* Cs3NaS (space group Pm-3m), on the lattice of Cs3NaSe: HSE06 mean nearest-neighbour (NN) spacing 3.822 angstrom, average nearest-neighbor distance at the 6-coordinate S site 3.529 angstrom
* ScRuNiIn (space group F-43m): r²SCAN mean density of states in a window of roughly ±0.2 eV centred on E_F 0.322 states/eV per atom, average Fermi velocity 3.817 10⁵ m/s
* WMoS3Se (space group P3m1): vdW-DF3-opt1 theoretical bandgap 0.73 eV
* AlGa3P2Bi2 (space group C2): r²SCAN directionally averaged hole effective mass (harmonic mean) 0.085 mₑ, Al2PBi–Ga2PBi mixing energy (I-42d endmembers as reference) 2.800 meV per atom
* TaNi4 (space group I4/m): r2SCAN-L mean density of states in a window of roughly ±0.2 eV centred on E_F 1.214 states/eV per atom
* Y2Sc (space group Cmcm), lattice parameters set to La2Sc values: HISS (remark: doubtful: it relaxed to a cell whose proportions differ from the given one's by over 8%) theoretical bandgap 0.00 eV
* K2Mg3GeP4 (space group C222): r²SCAN highest phonon frequency at q = 0 for the cell used in the calculation 383.9 1/cm
* ZrTiAs2O (space group C2/m): SevenNet-0 (machine-learned potential) lowest zone-center optical phonon frequency (negative if imaginary) 21.70 1/cm
* BaPbWO6 (space group P312): LDA average high-frequency dielectric constant 5.013, orientationally averaged refractive index in the long-wavelength limit 2.239
* ordered Hg0.25Zn0.75S (space group Cm), at 2 GPa: LDA V/N 19.8 Å3/atom
* TaNbGe2Si2 (space group C2/m): optB88-vdW mean density of states in a window of roughly ±0.2 eV centred on E_F 0.311 states/eV per atom
* YPdZnGa2 (space group I-4m2): r²SCAN basal-plane ρ_e-ph at room temperature 23.31 μΩ·cm, phonon-limited electrical resistivity ρ_c at room temperature 19.39 μΩ·cm, λ 0.576, electron mean free path (EMFP) at room temperature 5.593 nm